Calculated properties

Compound  Symmetry  Case  Theory  Result
Ta₅Sn  Cmmm, orthorhombic  -  HSE  elastic-constant Debye temperature TD 290.8 K
K2NaH2F  Cm  -2.4% biaxial strain in the (001) plane  evGW0@r²SCAN  computed minimum direct energy gap 6.931 eV
BeZn₃S₄  I4̄2m, tetragonal  -  GGA-PBEsol  effective mass of electrons 0.22 m_e
AgLiIn2Se4  I-4  -  r²SCAN  density 5.038 g/cm3; mean distance to the closest neighbouring atom 2.583 Å; cell parameter a 6.079 Å; unit cell dimension c 11.78 Å; mean bond length between the Ag site and its 4 nearest neighbours 2.657 Å
AgCuIn₂S₄  I4̄, tetragonal  at 4 GPa  HSE  computed band-gap energy 1.43 eV
TiHfAu  P4/nmm  -  DFT-LDA  atomic volume 17.6 Å³ per atom
Si₆SnC₂Ge₃  Fmm2, orthorhombic  -  HSE  atomic volume 18.5 Å³ per atom
Ca₂BiTaO₆  R3̄, rhombohedral  -  GGA-PBEsol  atomic volume 13.9 Å³ per atom